Computed values

GaAl2P2Sb in Cm, (010) surface, 4.0 Å film | optB86b-vdW (remark: doubtful: it includes the strain energy of another functional's geometry) | surface energy: 0.7 J/m2
(10$\bar{1}$0)-oriented trigonal Ni$_3$Ga$_2$Al surface in P$\bar{3}$m1, film thickness 10.5 Å | HSE06 (remark: doubtful: it includes the strain energy of another functional's geometry) | surface energy: 1.7 J/m2
(100)-oriented orthorhombic CdHg$_3$ZnTe$_5$ surface in Imm2, film thickness 6.8 Å | HSE06 | surface energy: 0.2 J/m2
(010)-oriented monoclinic MgZn$_3$SeTe$_3$ surface in Cm, film thickness 10.7 Å | r2SCAN | surface energy: 0.3 J/m2
SrReF6 in Fm-3m, (001) surface, 13.0 Å film | r2SCAN | surface energy: 0.3 J/m2
(110)-oriented tetragonal ScTi$_2$Fe$_3$ surface in P4/mmm, film thickness 12.5 Å | optPBE-vdW (remark: doubtful: it includes the strain energy of another functional's geometry) | surface energy: 2.5 J/m2
ZnSe in R3m, (11-20) surface, 10.0 Å film | HSE06 | surface energy: 0.3 J/m2; vs expt.: ZnSe (F-43m): surface energy = 0.6 J/m² ((110) face, fracture energy, fracture experiments)
(100)-oriented tetragonal Sr$_5$Se$_4$Te surface in I4/m, film thickness 9.9 Å | GAM (remark: doubtful: it includes the strain energy of another functional's geometry) | surface energy: 0.4 J/m2
(110)-oriented tetragonal ScZrRuGa surface in P4mm, film thickness 6.9 Å | r2SCAN | surface energy: 1.8 J/m2
(100)-oriented triclinic Pt$_7$Ni$_4$ surface in P$\bar{1}$, film thickness 4.5 Å | MEAM (force field) | surface energy: 2.0 J/m2
Zr2Co3Al in P63/mmc, (10-10) surface, 13.1 Å film | r²SCAN+rVV10 | surface energy: 2.7 J/m2
(100)-oriented orthorhombic Ti$_2$RuCoSi$_2$ surface in Pmn2$_1$, film thickness 3.8 Å | BEEF-vdW (remark: doubtful: it includes the strain energy of another functional's geometry) | surface energy: 2.3 J/m2
La4YSe5 in I4/m, (001) surface, 9.0 Å film | SevenNet-l3i5 (machine-learned potential) | surface energy: 0.4 J/m2
(001)-oriented monoclinic InAlSe$_2$ surface in C2/c, film thickness 22.1 Å | r2SCAN | surface energy: 0.5 J/m2
(100)-oriented tetragonal B$_3$N$_2$P surface in I$\bar{4}$m2, film thickness 6.9 Å | rev-vdW-DF2 (remark: doubtful: it includes the strain energy of another functional's geometry) | surface energy: 1.6 J/m2
(001)-oriented tetragonal V$_2$MoO$_6$ surface in P4$_2$/mnm, film thickness 12.3 Å | HSE06 (remark: doubtful: it includes the strain energy of another functional's geometry) | surface energy: -0.5 J/m2